Calculated properties

According to GGA-PBEsol, Ga1 La1 Zn1 (Imm2, orthorhombic) has a formation energy per atom of -0.5 eV atom⁻¹. According to PET-OMat-S (machine-learned potential), Nb1 Pd2 (Immm, orthorhombic) has a formation energy per atom of -0.4 eV atom⁻¹. At the HSE level, Ag1 Ni2 Sn1 (Amm2, orthorhombic) (remark: doubtful: it includes the strain energy of another functional's geometry) shows a formation energy per atom of 0.0 eV atom⁻¹. According to WC, Co3 Sb4 Sr2 (P-4m2, tetragonal) (remark: doubtful: it includes the strain energy of another functional's geometry) has a formation energy per atom of -0.4 eV atom⁻¹. At the r²SCAN level, Hf1 In1 N4 Zr4 (Cm, monoclinic) shows a formation energy per atom of -1.1 eV atom⁻¹. At the HSE level, Mn1 Pd9 Ta2 (P4/mmm, tetragonal) shows a formation energy per atom of -0.6 eV atom⁻¹. According to HSE, Al1 Pt4 (I4/m, tetragonal) (remark: doubtful: it includes the strain energy of another functional's geometry) has a formation energy per atom of -0.6 eV atom⁻¹. At the r²SCAN level, H5 In1 Na2 (P4/mmm, tetragonal) shows a formation energy per atom of 0.0 eV atom⁻¹. At the GGA-PBEsol level, Ba2 In1 O1 Sr1 (P4/mmm, tetragonal) shows a formation energy per atom of -1.3 eV atom⁻¹. At the rev-vdW-DF2 level, Ag4 F2 Te1 (I4/mmm, tetragonal) shows a formation energy per atom of -0.4 eV atom⁻¹. According to HSE, Bi2 Hf6 Ni1 (P-62m, hexagonal) has a formation energy per atom of -0.3 eV atom⁻¹. According to r²SCAN, Mg2 Ni2 Si3 (C2/m, monoclinic) has a formation energy per atom of -0.3 eV atom⁻¹. According to GGA-PBEsol, Ni1 O6 Sc2 V1 (P21/c, monoclinic) (remark: doubtful) has a formation energy per atom of -2.7 eV atom⁻¹. At the r²SCAN level, In2 Pd6 Sc1 (P-62m, hexagonal) shows a formation energy per atom of -0.6 eV atom⁻¹. At the optB88-vdW level, As1 Ba2 Cu2 F2 Sb1 (P4mm, tetragonal) (remark: doubtful: it includes the strain energy of another functional's geometry) shows a formation energy per atom of -1.9 eV atom⁻¹. At the DFT-LDA level, Ba1 Cd1 Se4 Ti1 (P21/m, monoclinic) (remark: doubtful: it includes the strain energy of another functional's geometry) shows a formation energy per atom of -1.1 eV atom⁻¹.